| compound | space group | functional | G-modulus [GPa] | E-modulus [GPa] | Poisson's ratio (μ) | density [g cm⁻³] | bulk modulus under hydrostatic loading [GPa] | universal anisotropy index A^U |
|---|---|---|---|---|---|---|---|---|
| Mg$_3$Ga | Pm$\bar{3}$m, No. 221 | DFT (r2SCAN) | 26.0 | 65.8 | 0.27 | 2.95 | 47.1 | 0.14 |